formula  symmetry  system  functional  remark  low-frequency dielectric constant  experiment
NaCaLuH6  P-6  -  DFT (PBEsol)  -  11.8  -
Rb2YScS4  P-3m1  -  r2SCAN+D3(BJ)  -  12.0  -
In₂LuAlSe₄S₂  P1  -  DFT (PBEsol)  doubtful  21.8  -
Cs₃PS₃  R3m  uniaxial strain ∥ [11̄00]: +0.75%  DFT (PBEsol)  -  9.6  -
Li₂TeS  Cm  -  r2SCAN meta-GGA  doubtful  11.5  -
CdP₂O₆ (cadmium metaphosphate)  P3̄1m  -  DFT (PBEsol)  -  10.1  -
Mg₂Zn₂S₃Se  Pm  uniaxial strain ∥ [010]: -1.6%  r2SCAN meta-GGA  -  7.5  -
Mg2SnGeN4  Pmn21  -  DFT (PBEsol)  -  9.9  -
Zn3MoN4  Pmn21  -2% biaxial strain in the (001) plane  r2SCAN meta-GGA  -  13.3  -
Bi₂TaNbO₈  C2  -  DFT (PBEsol)  -  48.3  -
Li₃ClI₂  Imm2  -  r2SCAN meta-GGA  -  5.0  -
Zn₃SSeTe  Cm  under +3.38% shear between [001] and [010]  DFT (PBEsol)  doubtful  10.7  -
YSF  Pnma  -3% biaxial strain in the (001) plane  r2SCAN+D3(BJ)  -  10.8  -
KBiO₂  C2/c  -  r2SCAN+D3(BJ)  -  12.3  -
θ-aluminium oxide  C2/m  biaxially strained by +2% in the (001) plane, cell otherwise fixed  DFT (PBEsol)  -  9.4  unstrained Al2O3 (R-3c): static permittivity = 9 (substrate ceramic, at 1 MHz)
AcSBr  P4/nmm  +2.4% uniaxial strain along [001]  r2SCAN meta-GGA  -  12.5  -
Lu₂C₃N₆  R32  biaxially strained by +2.25% in the (101̄0) plane  DFT (PBEsol)  -  9.5  -
Li₄BaSb₂  R3̄m  -  DFT (PBEsol)  doubtful  18.8  -
MgCdS₂  Pmmn  -  r2SCAN meta-GGA  -  21.7  -
CdSnGeZnO₄  Pm  under +3% shear between [010] and [001]  r2SCAN meta-GGA  -  16.7  -
CdB₂SiO₆  R3̄  using the CdB₂GeO₆ cell parameters  r2SCAN meta-GGA  -  10.6  -
CsRb₃Se₂  P4̄m2  -  DFT (PBEsol)  -  6.4  -
KYS2  R-3m  +1% biaxial strain in the (11-20) plane  DFT (PBEsol)  -  12.2  -
Sr2ScO3H  I4mm  -  r2SCAN meta-GGA  -  30.0  -